{"formula": "wurtzite-type GaN(0001) layer contacted on both sides by grounded NiAl(110) electrodes", "case": "8 cation planes thick, CsCl-type NiAl strained to fit the film, abrupt single-domain model, at the interface that the polarization points toward", "xc": "r²SCAN+rVV10", "remark": "not checked against measurements", "areal density of Ga(film)–Ni(electrode) contacts [per nm²]": 11.4, "minimum d(Ga–Ni) across the interface (film Ga, electrode Ni) [angstrom]": 2.42, "average Ga(film)–Ni(electrode) bond length [angstrom]": 2.57, "areal density of Ga(film)–Al(electrode) contacts [per nm²]": 9.1, "minimum d(Ga–Al) across the interface (film Ga, electrode Al) [angstrom]": 2.81, "average Ga(film)–Al(electrode) bond length [angstrom]": 2.83}